Crystal & Space group & Method & Result \\
\hline
Al2 Cl8 Ge1 & C2/m, monoclinic & r2SCAN+rVV10 & minimum Al–Cl interatomic distance 2.10 Å; minimum Ge–Cl interatomic distance 2.68 Å \\
Cu4 Ga3 Sn1 Sr2 & P4̄m2, tetragonal & r2SCAN & atomic volume 19.5 Å3/atom \\
As3 N1 Sr6 & P2₁/c, monoclinic & r2SCAN+rVV10 & atomic volume 30.3 Å3/atom \\
N3 Sn1 Zr4 & P6₃/mmc, hexagonal & r2SCAN & minimum Zr–N interatomic distance 2.26 Å; minimum Zr–Sn interatomic distance 3.08 Å \\
C₂₂H₄₆N₆S₂ & P1̄, triclinic & r2SCAN + SOC & r2SCAN+SOC band gap 4.30 eV \\
N1 Sc2 Sn1 Zr1 & P4/mmm, tetragonal & r2SCAN & λ_dip (reflectance) 490 nm; reflectivity at the bottom of the spectral dip 34 % \\
Nb1 Ni1 P8 & P3̄1c, trigonal & r2SCAN & plasma energy 2.79 eV; vF,rms 4.33 ×10⁵ m/s; ρ0 × λ 29.8 ×10⁻¹⁶ Ω m²; smallest principal plasma frequency 2.66 eV; maximum Drude plasma frequency 3.03 eV; resistivity scaling figure of merit ρλ for the best axis 24.3 ×10⁻¹⁶ Ω m² \\
La9Bi5O5 & P4/n & r2SCAN+rVV10 & atomic volume 27.4 Å3/atom \\